First-principles data

formula, case, method, d_min(Cl_ads-Ga_surf) [Å], "shortest O-H···Cl hydrogen bond length, from surface H to acceptor Cl [Å]"
"atomic Cl adsorbed on hydroxylated β-Ga2O3(010), with 5.8 terminal OH and 5.8 bridging OH per nm²", coverage 0.73 per nm², r2SCAN+rVV10, 2.43, 2.22